Simulation summary

Task: estimate the DFT (LDA) result for the (110) surface plane of TiIrO₄ (I4₁md, #109) (9.3 Å slab) (remark: doubtful: it includes the strain energy of another functional's geometry).
Answer: E_surf 1.87 J m-2

Task: estimate the HISS result for the (010) surface of RbK4F5 (C2/m) (7.6 Å film) (remark: doubtful: it includes the strain energy of another functional's geometry).
Answer: E_surf 0.40 J m-2

Task: estimate the DFT-HSE06 result for the (001) surface of V3Mo3Al (P-1) (11.4 Å film) (remark: doubtful: it includes the strain energy of another functional's geometry).
Answer: E_surf 2.71 J m-2

Task: estimate the DFT-HSE06 result for the (110) surface plane of Sc₂HfGa (P4/mmm, #123) (4.5 Å slab) (remark: doubtful: it includes the strain energy of another functional's geometry).
Answer: E_surf 1.29 J m-2

Task: estimate the DFT-HSE06 result for the (101̄0) surface plane of CrNi₅ (P6̄2m, #189) (7.4 Å slab) (remark: doubtful: it includes the strain energy of another functional's geometry).
Answer: E_surf 1.56 J m-2

Q: What does HSEsol give for the (10-11) surface of La2CuAl6Si4 (R-3m) (10.8 Å film) (remark: doubtful: it includes the strain energy of another functional's geometry)?
A: The E_surf is 1.27 J m-2.

Q: What does PET-OMAD-S (machine-learned potential) give for the (11-20) surface of W3MoC4 (P-6m2) (5.8 Å film)?
A: The E_surf is 3.84 J m-2.

Task: estimate the MACE-MPA-0 (machine-learned potential) result for the (110) surface plane of TiNbVIr (F4̄3m, #216) (8.7 Å slab).
Answer: E_surf 2.26 J m-2

Q: What does LAK give for the (110) surface plane of zinc-blende BAs (16.9 Å slab) (remark: doubtful: it includes the strain energy of another functional's geometry)?
A: The E_surf is 1.61 J m-2.

Task: estimate the TM result for the (100) surface plane of ScMnSi (P4/nmm, #129) (9.4 Å slab) (remark: doubtful: it includes the strain energy of another functional's geometry).
Answer: E_surf 2.29 J m-2

Task: estimate the r²SCAN+D4 result for the (11-20) surface of KBiSeTe (R3m) (4.4 Å film).
Answer: E_surf 0.28 J m-2

Task: estimate the DFT-PBEsol result for the (101) surface plane of V₅GaGe₂ (I4/mcm, #140) (8.5 Å slab).
Answer: E_surf 2.23 J m-2

Task: estimate the DFT-r2SCAN result for the (110) surface of KAuC2 (P4/mmm) (6.0 Å film).
Answer: E_surf 0.17 J m-2

Q: What does DFT-r2SCAN give for the (110) surface plane of FePd₂Au (P4/mmm, #123) (3.9 Å slab)?
A: The E_surf is 1.56 J m-2.

Task: estimate the DFT-PBEsol result for the (110) surface plane of SrCO₃ (Ama2, #40) (8.0 Å slab).
Answer: E_surf 0.44 J m-2

Task: estimate the DFT-HSE06 result for the (001) surface plane of ordered Cs₀.₂Rb₀.₈Br (Immm, #71) (12.2 Å slab).
Answer: E_surf 0.20 J m-2